Computed values

The (11-20) surface of Al2NP in P3m1 (8.7 Å film) was studied in SCAN, where its ionization potential equals 5.3 eV.

Within DFT-PBEsol, the orthorhombic TaWN₂ (100) surface in Imm2 (slab thickness = 4.4 Å) (remark: doubtful: it includes the strain energy of another functional's geometry) is found to have a surface energy of 3.0 J/m².

A neutral Cl monovacancy (V_Cl) (next to 1 Cd and 2 Zn) in rhombohedral Zn₃CdCl₈ in R3̄m (24-atom simulation cell) was studied in r2SCAN+D3(BJ), where its mean outward shift of the defect site's first shell of neighbours equals -0.123 Å and its largest shift of a host atom equals 1.179 Å.

the C40 CrSi₂ (0001) surface in P6₂22 (slab thickness = 6.4 Å) was studied in MACE-MPA-0 (machine-learned potential), where its surface energy equals 1.7 J/m².